monoclinic Gd2W3O12: theory against experiment

Formation energy. Calculations give -2.775 eV/atom with r²SCAN+U and -2.836 eV/atom with r²SCAN. In the lab it is -4607 kJ/mol, or -2.809 eV/atom (formation enthalpy, 298 K).

Density. Calculations give 7.44 g/cm³ with r²SCAN and 7.44 g/cm³ with r²SCAN+U. Measurements give 7470 kg/m³, or 7.47 g/cm³.